formula  system  method  remark  result
clean Pt(111)  reaction NH3 → NH2* + H* (dissociative adsorption), 1.07 nm² surface cell  r2SCAN+rVV10  its electronic state is in doubt  R(H-N) in the transition-state geometry, bond broken 1.83 angstrom; lower bound on the magnitude of the imaginary frequency at the transition state 467 cm^-1
hydroxylated hexagonal La2O3(0001) surface with 10.0 OH/nm²  reaction O-H* + Zr(NEtMe)4 → O-Zr(NEtMe)3* + HNEtMe (first ligand exchange), 1.20 nm² surface cell  r2SCAN+rVV10  crowded by its periodic images  d(H–N) at the TS (bond formed) 1.34 angstrom; d(Zr–O) at the TS (bond formed) 2.23 angstrom; R(O-H) in the transition-state geometry, bond broken 1.16 angstrom; R(Zr-N) in the transition-state geometry, bond broken 2.46 angstrom; lower bound on the magnitude of the imaginary frequency at the transition state 748 cm^-1
Si(100)-(2×1):H (one H per dimer atom)  reaction Si-H* + SiH2(NMe2)2 → Si-SiH2(NMe2)* + HNMe2 (ligand exchange on a hydrogen-ended surface), 1.18 nm² supercell  r2SCAN+rVV10  -  TS bond length of the new H-N bond 1.04 angstrom; d_TS(Si-Si) for the new bond 3.09 angstrom; saddle-point distance R(Si···H) of the bond broken in the reaction 2.36 angstrom; saddle-point distance R(Si···N) of the bond broken in the reaction 1.90 angstrom
monoclinic HfO2(001) with a bridging hydroxyl coverage of 7.6 OH/nm²  reaction O-H* + Ta(NtBu)(NEt2)3 → O-Ta(NtBu)(NEt2)2* + HNEt2 (first ligand exchange), 1.06 nm² surface cell  r2SCAN+rVV10  crowded by its periodic images  d(H–N) at the TS (bond formed) 1.54 angstrom; d(Ta–O) at the TS (bond formed) 2.65 angstrom; R(O-H) in the transition-state geometry, bond broken 1.08 angstrom; R(Ta-N) in the transition-state geometry, bond broken 2.14 angstrom; lower bound on the magnitude of the imaginary frequency at the transition state 78 cm^-1